DFT results

Q: What does r2SCAN+U give for VReCl6 (vanadium rhenium chloride) [R-3, #148]?
A: The V/N is 22.1 A^3/atom.

Task: estimate the r2SCAN+rVV10 result for Rb2LiScCl6 [Fm-3m].
Answer: formation energy from the elements -2.43 eV/atom